First-principles data

formula, symmetry, system, theory, remark, "effective Ea of diffusion by the Cu vacancy mechanism at 300 °C, basal plane, sum of formation and migration energies [eV]", "Ea = E_f + Em for diffusion in the ab plane mediated by Al antisite-vacancy pairs at 300 °C, effective value [eV]", "Ea = E_f + Em for diffusion in the ab plane mediated by Cu antisite-vacancy pairs at 300 °C, effective value [eV]", "effective Ea of diffusion by the divacancy mechanism at 300 °C, basal plane, sum of formation and migration energies [eV]"
Al₃Cu₂, No. 164, 0.2 at% Cu above stoichiometry, PBEsol + dilute-defect thermodynamics, the same calculation in r2SCAN missed its lab check on diffusion in compounds; a lower path may exist, 1.80, 2.32, 1.43, 1.25